{"formula": "bilayer with SnSe2 below and ZrSSe above, AbC AcB stacking, ZrSSe layered S-Zr-Se from the bottom", "case": "atomic planes listed from the bottom, A/B/C for anions, layers strained to share one in-plane unit cell", "xc": "optB86b-vdW", "remark": "not checked against measurements; sensitive to the choice of valence shells", "interlayer spacing between the facing atomic planes [Å]": 3.062}